gaseous SiCl3(iPr-amd), name: trichloro(N,N'-diisopropylacetamidinato)silane / G0W0@ωB97X-D3(BJ)//ωB97X-D3(BJ) (remark: not checked against measurements) / binding energy of occupied level 30 (counted from the highest, with levels of like energy grouped): 25.2 eV / binding energy of occupied level 31 (counted from the highest, with levels of like energy grouped): 25.6 eV / binding energy of occupied level 32 (counted from the highest, with levels of like energy grouped): 27.6 eV / binding energy of occupied level 33 (counted from the highest, with levels of like energy grouped): 30.6 eV